Q: What does HSE06-D3(BJ)//r²SCAN+rVV10 give for the reaction Si (adatom) + In (top layer) → Si (top layer) + In (adatom) (an adatom's exchange into the top layer) on clean InN(11-20) surface (slab model with a 1.40 nm² lateral cell) (remark: not checked against measurements)?
A: The barrier height is 0.05 eV and the reverse barrier height E<sub>b</sub>,rev is 2.56 eV.

Q: What does DD-PBE0 on HSE06 geometries give for a complex of a germanium-for-silicon substitution and an arsenic-for-silicon substitution in low quartz (SiO<sub>2</sub>) (charge 0, spin 1/2, about C1 symmetry, nucleus: Si with 4 O at 1.61 to 1.62 Å, 3.18 Å from the atom with the most spin) (remark: this charge is never the stable one)?
A: The local spin population from Voronoi analysis is 0.004 electrons.

Q: What does transition-state theory on rev-vdW-DF2//r²SCAN+rVV10 give for the reaction O-H* + Ru(cymene)(chd) → O-Ru(cymene)(chd·H)* (Ru(cymene)(chd) = (1,3-cyclohexadiene)(p-cymene)ruthenium) on native copper oxide modeled as Cu<sub>2</sub>O(100) with 5.6 bridging OH nm⁻² (lateral cell area 1.43 nm², under 10 Pa of gas) (remark: this method missed its lab check on sticking probabilities; a lower path may exist; crowded by its periodic images)?
A: The Arrhenius activation energy E<sub>a</sub> with the adsorbed state as initial state, T = 250 °C is 1.31 eV, the log10(k/s⁻¹) from the adsorbed state at 250 °C is -1.4 and the log10 of the site-normalized forward reaction rate in s⁻¹ at 250 °C, treating the reaction as irreversible is -6.8.

Q: What does ωB97M-V/SMD//B3LYP-D4 with 12 explicit outer waters plus a DLPNO-CCSD(T) correction found without them give for the ionization of [PtCl3(OH)(H2O)2] in water to its conjugate base [PtCl3(OH)2(H2O)]⁻ and H⁺ (remark: the same calculation in ωB97M-V/SMD missed its lab check; the method's mean absolute error on like measurements is 1.9 log units; a species may have a lower form)?
A: The pK_a at 25 °C is 3.2.

Q: What does PBEsol + Boltzmann transport give for Pd/Si-terminated Fe2P-type Pd2Si(0001) with one adsorbed H atom per cell (cut with its top layer 1.75 Å above the next (Pd/Si) layer, termination variant 1, 145 Å² surface cell) (remark: the same calculation in r2SCAN missed its lab check on pure metals)?
A: The degree of diffuse electron scattering, 1 - p (0 when purely specular) is 0.226, the surface-scattering contribution to the resistivity–thickness product per surface, thick-film limit is 11.71 μΩ cm nm, the diffuse-scattering cross-section of a single defect is 23.9 Å² and the rise in ρd above the clean-surface value, normalised to one defect per nm² is 12.38 μΩ cm nm.

Task: estimate the DLPNO-CCSD(T)/CBS//B3LYP-D4 plus ωB97M-V/SMD solvation result for the aqueous cleavage of the Si-O bond of SiF3-OSi(OH)3 (a cluster model of SiO2) by HF (3 further explicit waters, etchant at 1 mol/L, associative path) (remark: this method missed its lab check).
Answer: fourth transition-state free energy with respect to infinitely separated reactants (silicon–oxygen bond cleavage, 25 °C) 24.2 kJ mol⁻¹ and ΔG of the product complex vs. separated reactants (25 °C) 16.6 kJ mol⁻¹

Task: estimate the r²SCAN+rVV10 result for the reaction HfCp(OMe)3 → C8H13HfO3* + H* (by C-H scission; HfCp(OMe)3 = (cyclopentadienyl)trimethoxohafnium) at a full inhibitor layer of (dimethylamino)trimethylsilane (bound by SiMe3(NMe2) → SiC5H14N* + ½ H2; 1.9 per nm²) on clean (0001) facet of Ru (1.57 nm² of surface per supercell) (remark: the inhibitors move aside, over an unknown barrier).
Answer: reacting C···H separation at the transition state 1.49 Å, reacting H···Ru separation at the transition state 1.63 Å and reacting C···Ru separation at the transition state 2.28 Å

Task: estimate the transition-state theory on CCSD(T)//PBE0-D3(BJ) result for the gas-phase reaction AlH2(OiPr) → AlH + iPrOH (remark: not checked against measurements).
Answer: log10(k∞/s⁻¹) at 200 °C -19.3, log10(k∞/s⁻¹) at 300 °C -13.5 and log10(k∞/s⁻¹) at 400 °C -9.5

Q: What does LC-ωPBE-D3(BJ)/SMD//B3LYP-D4 give for HF<sub>2</sub>⁻ attack on the germanium model cluster Ge(GeH<sub>3</sub>)<sub>2</sub>(OH)-H in water with cleavage of the Ge–H bond (3 extra explicit H2O, [etchant] = 1 M, associative pathway) (remark: this method missed its lab check; the change with temperature is unreliable; ωB97M-V's barriers for Ge and SiGe are far above those from measured etch rates)?
A: The decadic logarithm of the Eyring–Polanyi rate per bond in s⁻¹ at 80 °C with etchant at 1 mol dm⁻³ is -7.3.

Task: estimate the LAK + Boltzmann transport with a constant mean free path result for Pt<sub>2</sub>Ta [Cmcm, No. 63] (structure relaxed with r2SCAN, axes chosen so that a > b > c) (remark: the same calculation in r2SCAN missed its lab check).
Answer: weak-field ordinary Hall coefficient at 295 K with the magnetic field along the a axis 2.56 ×10⁻¹⁰ m³/C, low-field Hall coefficient R<sub>0</sub> for H ∥ b at T = 295 K 0.164 ×10⁻¹⁰ m³/C, low-field ordinary R<sub>H</sub> (295 K, H ∥ c) 0.962 ×10⁻¹⁰ m³/C and ordinary Hall coefficient R<sub>0</sub> in the weak-field limit at 295 K, averaged over directions (negative for electron-like carriers) 1.23 ×10⁻¹⁰ m³/C

Task: estimate the r²SCAN-D4//ωB97X-D3(BJ) result for the bimolecular oxidative-addition reaction between MoBr<sub>4</sub>(g) and H<sub>2</sub>(g) producing MoH<sub>2</sub>Br<sub>4</sub>(g) (remark: the same calculation in ωB97M-V missed its lab check on transition metals' reaction enthalpies).
Answer: molar reaction enthalpy Δ<sub>r</sub>H at T = 298 K 124.4 kJ mol⁻¹

Task: estimate the scalar-relativistic MP2 result for an isolated pair of neutral Ar atoms (lowest electronic state found, spin-unrestricted) (remark: less sure, as one determinant describes the pair poorly; unlike r2SCAN's).
Answer: excess of α over β electrons at an interatomic distance of 0.3 Å 0.00 and excess of α over β electrons at an interatomic distance of 1 Å 0.00

Q: What does rev-vdW-DF2//r²SCAN+rVV10 give for the etch step *TiF + *O + HF(g) + H2O(g) → *TiF-F + *O-H + H2O(g) (HF splitting its H-F bond over TiF and O, with H2O as the proton's relay) on fluorinated anatase TiO2(001), with 4.7 terminal F per nm² (periodic surface cell, 1.28 nm² in area) (remark: not checked against measurements)?
A: The reaction energy at infinite separation of both reactants and products is -0.82 eV, the energy change from the separated reactants to the products as adsorbed, desorption not included is -1.50 eV and the energy to desorb the gaseous product is 0.68 eV.

Task: estimate the PBE0-D3(BJ)//ωB97X-D3(BJ) result for the gas-phase abstraction Cu(iPr-amd) + OH → Cu(CH3CH(CH2)NC(CH3)NCH(CH3)CH3) + H2O (iPr-amd: N,N'-diisopropylacetamidinate) (remark: the same calculation in ωB97M-V missed its lab check on transition metals' reaction enthalpies).
Answer: molar reaction enthalpy Δ<sub>r</sub>H at T = 298 K -103.0 kJ mol⁻¹

Q: What does ωB97M-V//r²SCAN+rVV10 give for the reaction Cl* + H* → HCl(g) (recombinative desorption) with one atom from each of two neighbouring top atoms that aren't dimerised (SiH-Cl and SiH-H) on otherwise H-covered Ge(001)-2×1, with its top layer of Si (2.56 nm² cell) (remark: r2SCAN+rVV10 missed its lab check on barriers; a lower path may exist)?
A: The barrier height is 2.42 eV and the activation energy of the reverse reaction starting from the adsorbed products is 1.45 eV.

Task: estimate the ωB97X-D3(BJ) result for gaseous InMe2(OH)⁻ (doublet, anion of: hydroxodimethylindium).
Answer: center-to-ligand d<sub>min</sub>(In–C) 2.214 Å, largest In–C separation between centre and ligand 2.229 Å, interatomic distance d(In-O) 2.101 Å, angle subtended at In by two C atoms 113 deg, min ∠C-In-O 103 deg and largest C–In–O bond angle 106 deg